DFT results

| formula | space group | case | theory | vacuum work function [eV] |
|---|---|---|---|---|
| NaNiO2 | P21/c | (010) surface, 7.5 Å film | PBEsol | 3.6 |